Calculated properties

formula  symmetry  case  method  remark  result
Sn<sub>2</sub>SiGeO<sub>8</sub>  P1  (010)-plane biaxial strain: -1.6%  GGA-PBEsol  -  cell parameter a 5.143 Å; b-axis lattice constant 5.254 Å; unit cell dimension c 9.000 Å; D<sub>calc</sub> 3.632 g cm⁻³; average nearest-neighbor distance ⟨d<sub>NN</sub>⟩ 1.782 Å; minimum first-shell coordination distance d<sub>min</sub> of Ge 1.746 Å
Bi2Te2Se  -  sheet  GGA-PBE  -  in-plane ⟨Y<sub>2D</sub>⟩ 50.48 N/m
TaCd<sub>3</sub>  Pm-3m  (001)-plane biaxial strain: +0.5%  PET-OMat-S (machine-learned potential)  -  V/N 20.0 Å³/atom
Hf<sub>3</sub>Nb<sub>3</sub>C<sub>2</sub>N<sub>4</sub>  C2/m  C2/m ordering, 50% unlike pairs  PET-OMat-S (machine-learned potential)  -  formation energy -1.22 eV/atom
WMoO<sub>6</sub>  -  two-dimensional (2D) nanosheet, ε<sub>xx</sub> = +1.5%, other strain components zero, x ∥ shortest lattice vector  revTPSS  -  calculated energy gap 1.26 eV
InB<sub>2</sub>P<sub>3</sub>  Imm2  -  MACE-MPA-0 (machine-learned potential)  -  V/N 15.3 Å³/atom
Sn<sub>2</sub>S<sub>3</sub>Se  P3m1  -  PBE+D3(BJ)  -  D<sub>calc</sub> 5.154 g cm⁻³; average nearest-neighbor distance ⟨d<sub>NN</sub>⟩ 2.664 Å; cell parameter a 3.656 Å; unit cell dimension c 11.48 Å; mean distance between the tin site and the 6 closest atoms 2.675 Å
Hf<sub>2</sub>ZrTiO<sub>8</sub>  C222  (001)-plane biaxial strain: +2.4%  PET-OMAD-S (machine-learned potential)  -  energy relative to the unstrained structure 8.471 meV/atom; mean in-plane stress (negative in compression) 4.268 GPa
MnTaN<sub>2</sub>  P-6m2  -  GGA-PBE  not the ground state  total magnetic moment per atom 0.57 Bohr magnetons per atom
MoSTe  R3m  1 GPa  DFT-LDA  without LO-TO splitting  highest-frequency Γ mode without LO–TO splitting 426 cm^-1
YSc2GaN4  P4/mmm  -  GGA-PBE  -  θ<sub>D</sub> from elastic constants 685.9 K
hexagonal FeSe  -  -  RPBE  -  total magnetic moment per atom 1.23 Bohr magnetons per atom
Co10NiCu  P3m1  -  EAM (force field)  -  lowest ω<sub>opt</sub>(Γ) (< 0 if imaginary) 34.87 cm^-1
NbSSe  -  two-dimensional (2D) nanosheet, +3% equibiaxial in-plane strain  r²SCAN  doubtful  work function Φ 6.03 eV
Co2Ag3Cu  P2/m  at 1.5 GPa  GGA-PBEsol  -  V/N 13.7 Å³/atom
InAsAl<sub>2</sub>P<sub>4</sub>  P3m1  -  PBE+D3(BJ)  -  formation energy -0.18 eV/atom
In<sub>2</sub>GaSb<sub>3</sub>  Cm  -  GGA-PBE  -  V/N 34.3 Å³/atom
Zn<sub>5</sub>S<sub>3</sub>Te<sub>2</sub>  I-4m2  -  r²SCAN  doubtful: it includes the strain energy of another functional's geometry  formation energy -0.76 eV/atom
Zr<sub>3</sub>Hf<sub>2</sub>Se<sub>10</sub>  I4/mmm  1.5 GPa  r2SCAN+rVV10  doubtful  electronic density of states near the Fermi level (within about 0.4 eV) 0.302 states/eV per atom
PdNiGe  P4/nmm  -  GGA-PBE  -  V/N 13.9 Å³/atom
In<sub>2</sub>SeS  P-3m1  (0001)-plane biaxial strain: -3%  HSE  -  calculated direct band gap 1.768 eV
LaAu<sub>2</sub>Si<sub>2</sub>  I4/mmm  cell parameters taken from LaMn<sub>2</sub>Si<sub>2</sub>  GGA-PBE  -  calculated energy gap 0.00 eV
elpasolite Cs2NaBiF6  -  -  PET-OMat-S (machine-learned potential)  -  Hill shear modulus 15.60 GPa; Hill-averaged Young's modulus 39.94 GPa; second-order elastic constant C<sub>11</sub> 49.92 GPa; second-order elastic constant C<sub>12</sub> 20.52 GPa; second-order elastic constant C<sub>44</sub> 16.23 GPa; Poisson's ratio (Voigt–Reuss–Hill average) 0.280
InGa<sub>2</sub>Al<sub>3</sub>P<sub>6</sub>  Pm  (010)-plane biaxial strain: +0.5%  GGA-PBEsol  -  maximum first-shell Ga–neighbour separation r<sub>max</sub> 2.385 Å; strain perpendicular to the (010) plane -0.303 %
KNa<sub>5</sub>S<sub>6</sub>  Amm2  -  DFT-LDA  -  calculated direct band gap 1.649 eV
BaSrCd<sub>4</sub>Si<sub>4</sub>  Cm  (001)-plane biaxial strain: +3%  GGA-PBEsol  -  cell parameter a 12.55 Å; b-axis lattice constant 4.672 Å; unit cell dimension c 8.812 Å; D<sub>calc</sub> 5.532 g cm⁻³; average nearest-neighbor distance ⟨d<sub>NN</sub>⟩ 2.760 Å; minimum first-shell coordination distance d<sub>min</sub> of Si 2.496 Å
HgZn<sub>3</sub>S<sub>3</sub>Se  P3m1  -  HSE06@PBE  -  calculated energy gap 1.91 eV
Cs<sub>2</sub>AuAsCl<sub>6</sub>  Fm-3m  -  GGA-PBEsol  -  V/N 27.3 Å³/atom
Mg<sub>2</sub>PCl  R3m  (0001) plane strained biaxially by +2.4%, remaining dimensions unchanged  GGA-PBE  -  lowest ω<sub>opt</sub>(Γ) (< 0 if imaginary) 73.39 cm^-1
GeF<sub>2</sub>  Pnma  (001)-plane biaxial strain: -0.75%  revPBE+D3(BJ)  -  calculated direct band gap 4.417 eV
β-SiC  -  +1% uniaxial deformation along [001]  GFN1-xTB (tight binding)  -  energy relative to the unstrained structure 0.864 meV/atom; uniaxial stress σ (positive in tension) 2.464 GPa
RuPtPd<sub>4</sub>Si<sub>6</sub>  I-42m  -  DFT-LDA  -  formation energy -0.22 eV/atom